InGaZnO<sub>4</sub> (amorphous), O atom (bonded to 3 In and 1 Zn at 1.87 to 2.60 Å), defect-free quenched configuration #2; LAK on r2SCAN geometries (remark: such values missed their lab check; a learned potential made the glass; the sign means little, as η is near 1); nuclear quadrupole coupling constant C_Q of ¹⁷O -1.16 MHz